## ZnFeO₃ in P1̄, No. 2
r2SCAN+U results
C44: 30.3 GPa
C55: 44.5 GPa
C66: 81.2 GPa
C14: 21.2 GPa
C15: 19.9 GPa
C16: 16.3 GPa

## KAcTe₂ in P6₃/mmc, No. 194
r2SCAN+rVV10 results
mean K Bader volume: 23.5 Å^3
mean Ac Bader volume: 27.7 Å^3
mean Te Bader volume: 55.5 Å^3

## AgMg₂Nb₂O₈ in P1̄, No. 2
hybrid DFT (HSE06) results
theoretical direct gap E_g^dir: 2.11 eV

## Ti₂MoC₂ in C2/m, No. 12
DFT (r2SCAN) results
bulk modulus: 196 GPa

## CsYP₂O₇ in P2₁/c, No. 14
DFT (r2SCAN) results
mean Bader charge on cesium atoms: 0.91 e
mean Bader charge on yttrium atoms: 2.37 e
mean Bader charge on phosphorus atoms: 3.88 e
mean Bader charge on oxygen atoms: -1.58 e

## Sr₂Pd₄GeBi₃ in P4̄m2, No. 115
DFT (r2SCAN) results
hyperbolic bandwidth: 0.00 eV
average interband contribution to Im(ε) in the 800–2500 nm range: 33

## Dy₅Ni₂Sb in I4/mcm, No. 140
DFT (r2SCAN) results
dysprosium 5d occupation number per atom: 2.2
occupied Dy 5d band center relative to the Fermi level: -1.80 eV
nickel 3d occupation number per atom: 8.8
occupied Ni 3d band center relative to the Fermi level: -1.97 eV
antimony 5s occupation number per atom: 1.5
occupied Sb 5s band center relative to the Fermi level: -9.92 eV

## Ba₈FeNb₆O₂₄ in C2/m, No. 12
r2SCAN+U results
oxygen 2p occupation number per atom: 5.0
mean energy of the filled oxygen 2p states measured from the valence band edge: -3.54 eV

## Bi₃ScO₆ in P2₁/c, No. 14
hybrid DFT (HSE06) results
theoretical direct gap E_g^dir: 3.45 eV
theoretical E_g (with SOC): 2.95 eV
theoretical minimum direct band gap with spin-orbit coupling: 3.07 eV

## KSb₅S₈ in Pc, No. 7
r2SCAN+rVV10 results
formation enthalpy: -0.49 eV per atom

## GdScO₃ in R3̄c, No. 167
DFT (r2SCAN) results
ΔE to next CB (same spin): 0.01 eV
effective mass of holes: 0.98 m0
DOS effective mass m*_DOS (holes): 0.97 m0
valence band effective density of states N_v at room temperature: 2.4e+19 per cm³
energy offset ΔE to the next same-spin valence band: 0.51 eV

## K2NbSi6O15 in P-1
DFT (r2SCAN) results
magnetic moment: 0.04 μ_B/atom